DFT results

- HfSiN2O (space group No. 9): HSE06+D3(BJ)-ATM calculated electronic band gap 5.01 eV
- GeSi5C5Sn (space group R3): PBEsol volume 12.9 Å^3/atom
- RbTiSSe (space group Pmm2): LDA calculated electronic band gap 0.00 eV
- ordered Zr0.25Ti0.75O2 (space group No. 3), -1.6% [001] uniaxial strain: PBEsol volume 10.6 Å^3/atom
- W2Si3C5 (space group No. 119): r2SCAN+rVV10 (remark: doubtful: the average over energy may be far from the value at the Fermi level itself, and can even change the other way) D(E) averaged from about 0.2 eV below to about 0.2 eV above EF 0.309 states/eV per atom
- Au2In (space group Amm2): PBE largest Au–ligand distance in the first coordination shell 3.371 Å
- ordered Ge0.5Sn0.25Si0.25O2 (space group No. 71), (010)-plane biaxial strain: -1.6%: MACE-MPA-0 (machine-learned potential) E_strain 9.650 meV atom⁻¹, mean in-plane normal stress in the tension-positive convention -9.977 GPa
- ScInMg2Al2O8 (space group Pm), at 3 GPa: r²SCAN calculated lowest direct bandgap 3.930 eV